{"compound": "rhombohedral RaEuO₂", "space_group": "R3̄m, No. 166", "method": "DFT-r2SCAN", "calculated band gap [eV]": 0.0}
{"compound": "VIrGe", "space_group": "Pnma", "method": "DFT-r2SCAN", "calculated band gap [eV]": 0.0}
{"compound": "double perovskite Cs₂NaScBr₆", "space_group": "Fm3̄m, No. 225", "method": "DFT-HSE06", "calculated band gap [eV]": 4.5}
{"compound": "Sm5AgS8", "space_group": "I-4", "method": "DFT-HSE06", "remark": "4f levels left out", "calculated band gap [eV]": 2.4}
{"compound": "cubic Ag₂ZnBr₄", "space_group": "Fd3̄m, No. 227", "method": "DFT-PBEsol", "calculated band gap [eV]": 1.2}
{"compound": "tetragonal Cd₄In₃Ga₅S₁₆", "space_group": "P4̄, No. 81", "method": "DFT-HSE06", "calculated band gap [eV]": 2.9}
{"compound": "wurtzite beryllium monoxide", "method": "DFT-HSE06", "calculated band gap [eV]": 9.6, "measured": "band gap 10.6 eV"}
{"compound": "orthorhombic SrCaSiS₄", "space_group": "Pnma, No. 62", "method": "DFT-r2SCAN", "calculated band gap [eV]": 3.6}